GeSb2Se4, sheet, two layers, turned 180°, Se over Ge by DFT-LDA (remark: doubtful: the k-mesh, or the interpolation on it, may be too coarse) → work function 5.8 eV